Computed values

monoclinic hafnium(IV) oxide [P2_1/c], Mo at an interstitial site, M_tot = 0 μ_B at q = +6, M_tot = 1 μ_B at q = +5 / DD-r2SCAN (remark: an unsure charge correction; the host also self-traps holes; such values missed their lab check) / vertical photoionization energy (hole release from charge +6): 1.56 eV